With rev-vdW-DF2, we obtain for the band of the rock of CH3 bonded to N (mixed with the antisymmetric N-C stretch of CH3 bonded to N; the 3rd highest in wavenumber of 3 such; 6 modes per cell) at the reacting site after the step Mg-O-H* + Hf(NMe2)4 → Mg-O-Hf(NMe2)3* + HNMe2 (earlier: MgCp2 binds at O-H and loses Cp as CpH, then H2O replaces the grafted group's Cp with OH, releasing CpH) on OH-terminated α-cristobalite SiO2(101) with 4.9 single Si-OH groups per nm² (1.6 nm² supercell) (remark: not checked against measurements; the product may have lower forms) an out-of-plane IR intensity per cell of 6.3 km/mol. With r²SCAN, we obtain for the (Cu_{i} + Y_{Hf}) complex in monoclinic HfO2 (in the q = 0 charge state) (remark: such values missed their lab check, which had only other elements) an initial-state ΔE_B(Hf 4f), defective minus perfect crystal, for a single atom 2.7 Å from the defect centre (lower signed value of 2 site types there) of -0.06 eV, an initial-state ΔE_B(Hf 4f) w.r.t. perfect crystal (one atom at r = 2.7 Å from defect center, higher-valued of 2 site types at this r) of 0.00 eV and a Hf 4f initial-state CLS (binding-energy scale, perfect-crystal reference) of one atom at a distance of 3.0 Å from the defect centre of -0.17 eV. With HSE06 on r²SCAN geometries, we obtain for a Ga atom (bonded to 4 O; 3.62 Å from the defect) at an O vacancy holding one H (charge +1; as H on metal; the missing O was bonded to 3 Ga; nearest metals Ga at 1.7 Å, Ga at 2.1 Å, Ga at 3.0 Å, Ga at 3.0 Å and Zn at 3.1 Å) in a-Ga-Zn-O (cation ratio Ga:Zn = 2:1) (remark: such values missed their lab check; a learned potential made the glass) a C_Q(⁷¹Ga) of -10.5 MHz. With LAK on r²SCAN geometries, we obtain for an O atom (bonded to 1 In and 2 Ga; to 2 In and 2 Ga without the defect; 3.36 Å from the defect) at an O vacancy (charge +2; the missing O was bonded to 2 In and 2 Ga; nearest metals Ga at 2.2 Å, In at 2.4 Å, In at 2.5 Å, Ga at 3.0 Å and Ga at 3.3 Å) in a-In–Ga–Zn–O with cation ratio In:Ga:Zn = 2:3:1 (remark: such values missed their lab check; a learned potential made the glass) a nuclear quadrupole coupling constant C_Q of ¹⁷O of -2.52 MHz. With r²SCAN molecular dynamics, we obtain for one impact of a neutral 25 eV Kr atom on uncovered Mo(110) substrate (normal incidence, impact line 0.87 Å from a top Mo atom and 0.84 Å from another Mo atom 2.1 Å below the top, slab at 0 K, at peak force on the projectile) (remark: one trajectory, not a mean) a F_projectile of 39.9 eV/Å, a distance between the projectile and the nearest Mo atom of 1.76 Å, a projectile depth coordinate measured from the host's highest atom (positive into the solid) of -1.30 Å and a kinetic energy of the projectile of 7.90 eV. With rev-vdW-DF2, we obtain for the reaction Ir(cod)(Cp)* → Ir(cyclo[CCHCHCHCH])(cod)* + H* on Ir(211) precovered with 7.7 O per nm² (1.82 nm² cell, cod: 1,5-cyclooctadiene) (remark: the barrier may be too low, as DFT didn't follow the whole path) a C-H bond length in the transition state (breaking bond) of 1.44 Å, a transition-state imaginary-mode wavenumber with immobile slab atoms, sign dropped of 655 1/cm, a net adsorbate charge at the transition state from Bader analysis of 0.59 e and a zero-point energy contribution to the forward activation barrier of -0.11 eV. With HSE06-D3(BJ)//r²SCAN+rVV10, we obtain for the reaction O-H* + O-Ta(NtBu)(NEt2)2* → (O)2Ta(NtBu)(NEt2)* + HNEt2 (later ligand exchange; following O-H* + Ta(NtBu)(NEt2)3 → O-Ta(NtBu)(NEt2)2* + HNEt2; the grafted Ta is bonded to one O and one OH of the surface) on hydroxylated hexagonal La2O3(0001) at a coverage of 10.0 OH per nm² (surface cell area 1.20 nm²) (remark: not checked against measurements) a ΔE_r at the best site identified, products at infinite separation of 0.32 eV. With r²SCAN+rVV10, we obtain for the band of the symmetric Ru-O stretch of O bonded to C and three Ru (mixed with the motion of the slab's own bonds; skeletal bend at Ru bonded to O and 9 Ru; one mode per cell) at the reacting site before the step OMe* → H2C=O* + H* (earlier: OMe is adsorbed alone) on bare (0001)-oriented Ru (1.0 nm² supercell) (remark: such values missed their lab check in r2SCAN+rVV10) a harmonic wavenumber of 341 1/cm and a harmonic frequency of the deuterated isotopologue (D replacing H) of 326 1/cm.